Computed values

With r2SCAN, we obtain for Ag2Br6GeSn (R3, rhombohedral) (remark: without LO-TO splitting) a highest optical phonon frequency at Γ of 205 cm-1. Calculations on CuNi2W (P4/mmm, tetragonal) with rMS-RPBEl yield a D(E) averaged from about 0.2 eV below to about 0.2 eV above EF of 0.561 states/eV per atom and an average Fermi velocity of 4.251 10⁵ m/s. Calculations on CoO2Se2Sr2Zn (P3m1, trigonal) with LDA (remark: not the ground state) yield a largest atomic spin magnetic moment of 2.278 Bohr magnetons. With r2SCAN+D3(BJ), we obtain for AuCuIrTi (Pmmm, orthorhombic) a D(E) averaged from about 0.2 eV below to about 0.2 eV above EF of 0.884 states/eV per atom, an average Fermi velocity of 2.679 10⁵ m/s, a ħω_p (directional average) of 3.994 eV and a (ρλ)_avg over directions of 10.67 10⁻¹⁶ Ω m². With PBEsol, we obtain for B2O4Pt (C2/c, monoclinic) (remark: without LO-TO splitting) a highest optical phonon frequency at Γ of 1114 cm-1. Calculations on AlAsP4Sb4 (I-4m2, tetragonal) with PBEsol (remark: without LO-TO splitting) yield a highest optical phonon frequency at Γ of 419 cm-1. With LDA, we obtain for In2S2Te (I41md, tetragonal) a V/N of 29 Å³/atom. Calculations on Se2Si (Ibam, orthorhombic) with PET-MAD-S 1.6 (machine-learned potential) yield a frequency of the lowest Γ-point optical mode (negative values denote imaginary frequencies) of -34.22 cm-1. Calculations on CuNbRuTa (P2/m, monoclinic) with BEEF-vdW yield a formation energy of -0.1 eV atom⁻¹. With r2SCAN, we obtain for As4Cu2Mg2Sr3 (P-3m1, trigonal) a unit-cell parameter a of 4.317 Å, a c-axis lattice parameter of 15.98 Å, a ρ of 4.753 g/cm3 and a mean NN distance of 2.737 Å. Calculations on InGaAl2P2Sb2 (Pm) with r2SCAN yield a formation energy of -0.4 eV atom⁻¹. Calculations on InAl3N2Sb2 (Cm) with BEEF-vdW yield a V/N of 21 Å³/atom.